Simulation summary

formula & symmetry & case & functional & surface energy [J/m2] \\
\hline
HfO6SrTe(11-22) slab & P312 & - & r²SCAN & 1.04 \\
IrPt3Sn4(01-11) slab & P-3m1 & - & r²SCAN & 1.27 \\
TaNbN2 & P-6m2 & (20-21) surface & r²SCAN & 3.02 \\
P4Ta3V(10-11) slab & P6_3/mmc & - & r²SCAN & 2.36 \\
Ga3Ni4Si(01-12) slab & R3 & spin polarization neglected & r²SCAN & 1.63 \\
Te5Tl2Zr4(0001) slab & R3m & - & r2SCAN+rVV10 & 0.27 \\
Ba3HgMn4(SO4)8 & P1 & (101) surface & r2SCAN+U & 0.41 \\
Al2Hg3Li2Mg2S9(-142) slab & P1 & - & r2SCAN+rVV10 & 0.64 \\
ThFe5 & P6/mmm & (20-21) surface & r²SCAN & 2.03 \\
CrRb3Se4(011) slab & Pnma & - & r2SCAN+rVV10 & 0.30 \\
Si3Ti2Zr3(101) slab & Pnma & - & r²SCAN & 2.02 \\
ErNiSc(102) slab & Pnma & spin polarization neglected & r²SCAN & 1.36 \\